Simulation summary

r2SCAN+rVV10 predicts that β-Si3N4(0001) bearing 6.0 NH2 and 6.0 NH per nm², following the adsorption of 2.7 HCl per nm² (1.50 nm² surface cell) (remark: from a provisional projection) has an ICOHP_avg,before of retained Si–N back bonds for surface Si that ends up bonded to 1 added Cl of -8.21 eV and an avg. ICOHP (Si–N back bonds, intact), after modification, surface Si bound to 1 added Cl of -8.16 eV.
r2SCAN+rVV10 gives AlN(10-10), with one OH on each top Al and one H on each top N, after adsorbing 8.6 HF per nm² (0.93 nm² cell) (remark: a rebuilt layer, which a real surface needn't reach; from a provisional projection; the starting surface has a lower form) an ICOHP_avg,before of retained Al–N back bonds for surface Al that ends up bonded to 1 added F of -5.43 eV and an avg. ICOHP (Al–N back bonds, intact), after modification, surface Al bound to 1 added F of -5.09 eV.
r2SCAN+rVV10 predicts that initially bare TiN(100), after replacing 8.4 N per nm² by O (0.71 nm² cell) (remark: from a provisional projection) has an ICOHP_avg,before of retained Ti–N back bonds for surface Ti that ends up bonded to 3 added O of -3.70 eV and an avg. ICOHP (Ti–N back bonds, intact), after modification, surface Ti bound to 3 added O of -3.98 eV.